Calculated properties

According to r2SCAN, an O vacancy–NH complex near the amorphous SiO2/amorphous InGaZnO4 interface (model 2) (6.6 Å deep in a-InGaZnO4, measured from interface 1) (remark: one site in one model; the glass itself may hold the carrier; the passivant doesn't stay bonded at the defect; the same calculation in HSE06 missed its lab check) has a thermodynamic charge-state transition energy (+1/0) measured from the valence band top of amorphous InGaZnO4 of 0.10 eV.

At the TASK level, Hf on Ga's site with added H near the interface of amorphous Al2O3 on amorphous InGaZnO4 (3.8 Å into the amorphous InGaZnO4 from interface 1) (remark: one site in one model; the glass itself may hold the carrier; includes a wider rearrangement of the stack; the same calculation in HSE06 missed its lab check) shows a thermodynamic charge-state transition energy (+2/0) measured from the valence band top of amorphous InGaZnO4 of 2.31 eV.

At the TASK level, near-interfacial V_O in an amorphous HfO2/InGaZnO4 bilayer, both layers amorphous (mixed Ga/Hf/Zn coordination (1/2/1), 0.8 Å inside a-HfO2 from interface 1) (remark: one site in one model; one charge is only metastable; a nearby site is lower; a lower state of another sort isn't counted; includes a wider rearrangement of the stack; not converged with the cell's size; a lower structure may be missing; the same calculation in HSE06 missed its lab check) shows a thermodynamic charge-state transition energy (+2/+1) measured from the valence band top of amorphous InGaZnO4 of 4.03 eV and a thermodynamic charge-state transition energy (+2/0) measured from the valence band top of amorphous InGaZnO4 of 3.11 eV.